First-principles data

TiCaN2 (Pmmn) / PET-OMAD-S (machine-learned potential) / formation energy per atom -1.56 eV/atom
AgCuAu6Sc4 (I4mm) / MACE-MPA-0 (machine-learned potential) / formation energy per atom -0.70 eV/atom
Zn4KP2As (P4/mmm) / PBEsol / formation energy per atom -0.26 eV/atom
CdAg2SiS3Se (Cm) / LDA / formation energy per atom -0.46 eV/atom